1. Cu_5 cluster adsorbed on Rh(111), lowest-energy structure lying parallel to the surface: GGA-PBEsol shortest Cu-Cu distance in the cluster 2.48 Å, shortest distance to a surface Rh atom 2.47 Å, overall charge state of the cluster from Bader charge analysis 0.49 e, Hirshfeld net spin population N↑ − N↓ of the cluster 0.0 Bohr magnetons, E<sub>adh</sub>, frozen free-cluster reference (positive = bound) 9.89 eV